Calculated properties

## SrHgZn₄ (P6̄m2, No. 187)
r²SCAN results
net magnetic moment μ: 0.00 Bohr magnetons per atom

## KSnSb (P6₃mc, No. 186), carriers: electrons
PBEsol, with HSE06's band energies results
electron mobility μe along the most favorable axis, from full electron–phonon matrix elements: 350 cm² V⁻¹ s⁻¹
in-plane (basal) mobility of electrons in a uniaxial crystal: 350 cm² V⁻¹ s⁻¹
electron mobility along the c axis of a tetragonal, trigonal or hexagonal crystal: 150 cm² V⁻¹ s⁻¹
weighted electron mobility μ(m*_DOS/me)^(3/2): 220 cm² V⁻¹ s⁻¹
momentum relaxation time τm of electrons: 41 fs
magnitude of the Seebeck coefficient at an electron concentration of 10¹⁸ cm⁻³ in that model: 450 μV K⁻¹

## NiTe₂ (Pa3̄, No. 205)
r²SCAN results
density: 7.70 g/cc
cohesive energy per atom: 3.23 eV per atom
D(EF): 0.16 per eV per atom
experiment: NiTe2 (melonite, P-3m1): density = 7.73 g/cm³ (calculated from X-ray cell)

## MgC2 (P-6m2)
r²SCAN results
cell volume per atom: 13.4 Å^3/atom

## HoHg₃ (P6₃/mmc, No. 194)
PBEsol with Hubbard-I f levels results
computed Eg in the Hubbard-I limit (zero or 4f-level-limited): 0.00 eV

## PbZrO₃ (R3m, No. 160), (112̄6) surface
r²SCAN results
specific surface energy: 1.08 J m⁻²

## Ba₃Bi₂ (Pnma, No. 62)
r2SCAN+rVV10 results
shear modulus: 13 GPa
Young's modulus E: 34 GPa

## chalcopyrite In₀.₅Ga₀.₅Sb
r²SCAN results
remark: without spin-orbit coupling
computed E_gap: 0.16 eV
experiment: In0.5Ga0.5Sb (alloy, F-43m): band gap = 0.43 eV

## GdAlNb₂O₆ (Ima2, No. 46)
HSE results
computed E_gap: 2.22 eV

## Ca₂Y₃N₄ (R3̄m, No. 166)
GGA-PBEsol results
density: 4.36 g/cc
E_compound − E_competing phases: 9 meV per atom
D(EF): 0.11 per eV per atom

## rock-salt ThP, spin-orbit: if heavy
the Boltzmann equation for a metal (r2SCAN, scaled by Ziman's formula, with PBEsol's spin-orbit correction) results
phonon-limited resistivity at 77 K from the Ziman formula (r2SCAN, including any spin-orbit correction): 2.44 micro-ohm cm

## InWN₂ (P6₃/mmc, No. 194)
GGA-PBEsol results
cell volume per atom: 12.1 Å^3/atom

## Se₈S (P2/c, No. 13), temperature: 600, bands: hse06, carriers: holes, doping: 19
strained cells' stresses (r2SCAN+rVV10) results
P-wave modulus (AMSET input): 30 GPa

## Li₆ScGaN₄ (I2₁3, No. 199), (211) surface
r²SCAN results
remark: may be polar
specific surface energy: 1.49 J m⁻²

## NiGaSi (F4̄3m, No. 216), spin-orbit: if heavy
r²SCAN results
r2SCAN resistivity of a square wire of width 8 nm at 300 K, including any spin-orbit correction: 16.2 micro-ohm cm

## PbV2O6 (C2/m)
a symmetry test for polarity (on r2SCAN+U's structure) results
ideal polarisation reversal field: 0 MV/cm